1. Os1 Sb1 Ta1(110) slab in #216, 8.7 Å film: r2SCAN meta-GGA work function 4.31 eV
2. Sb3 Se2 Te2(001) slab in #12, 14.3 Å film: DFT (PBEsol) work function 4.08 eV